compound; case; functional; remark; ¹⁷O QCC (C_Q) [MHz]
amorphous InGaZnO4 of low density (5.53 g/cm³); O atom (bonded to 4 In at 2.15 to 2.28 Å), defect-free, quenched sample 8; HSE06 on r2SCAN geometries; "such values missed their lab check; a learned potential made the glass"; 3.40